First-principles data

## α-quartz GeO2, Y–Al complex (Y_Ge–Al_Ge), charge -1, spin 1/2, about C1 symmetry, nucleus: Ge with 4 O at 1.72 to 1.75 Å, 3.09 Å from the atom with the most spin
PBEsol on HSE06 geometries results
e²qQ/h of ⁷³Ge: 21.1 MHz
Voronoi spin population of the atom: -0.001 electrons